Calculations on monoclinic La2Zr2O7 (lanthanum zirconium oxide) (space group C2/m, No. 12) (biaxial ε∥ = +1.5%, (001) plane) with GGA-PBEsol yield a conduction-band effective mass of 0.54 m₀.

Calculations on monoclinic LaY5Sb6 (lanthanum yttrium antimonide) (space group C2/m, No. 12) (strained +3% in shear between [100] and [010]) with AM05 yield an electronic density of states near the Fermi level (within about 0.4 eV) of 0.174 states/eV per atom.

With PET-MAD-S 1.6 (machine-learned potential), we obtain for monoclinic SnAu2SbBi2 (space group Cm, No. 8) (remark: doubtful: it relaxed to a cell whose proportions differ from the given one's by over 8%) a Voigt–Reuss–Hill shear modulus of 6.46 GPa, a Young's modulus (Voigt–Reuss–Hill average) of 18.60 GPa, a ν_VRH of 0.440, a longitudinal sound speed in the polycrystalline material of 2.406 km/s, a shear sound speed (polycrystalline) of 0.786 km/s and an elastic Debye temperature θD of 87.88 K.

Calculations on hexagonal ordered TiP0.5Sb0.5 (space group P63/mmc, No. 194) with MS2 yield a heat of formation of -0.94 eV/atom.

Calculations on cubic Ba-Co-Zn compound BaCoZn3 (space group Pm-3m, No. 221) with OFR2 yield a volume per atom of 20.6 Å³/atom.

Calculations on cubic Li-Ti-Rh-Sn compound LiTiRhSn (space group F-43m, No. 216) with M06-SX yield a conduction-band effective mass of 7.28 m₀.

With DSH, we obtain for orthorhombic AlNbO4 (aluminum niobium oxide) (space group P21212, No. 18) (biaxial ε∥ = +0.5%, (100) plane) a calculated electronic band gap of 4.53 eV.

With EV93, we obtain for hexagonal Y2CuAgO4 (yttrium copper silver oxide) (space group P-6m2, No. 187) (remark: doubtful) a hole effective mass mh* harmonically averaged over directions of 4.285 m₀.

With r²SCAN, we obtain for LaLuSb2 (space group P4/mmm) a heat of formation of -1.31 eV/atom.

Calculations on monoclinic C2H6Te6 (space group P21/c, No. 14) with HSE06+D3(BJ) yield an electronic density of states near the Fermi level (within about 0.4 eV) of 0.164 states/eV per atom.

Calculations on monoclinic PdTeO3 (space group P21/m, No. 11) (biaxial ε∥ = +2%, (001) plane) with HSE12 yield a calculated minimum direct band gap of 3.174 eV and an optical transition energy (median) of 7.810 eV.

Calculations on rhombohedral ordered Mg0.2Cd0.8S0.2Se0.8 (space group R3m, No. 160) with r²SCAN yield a conduction-band effective mass of 0.13 m₀.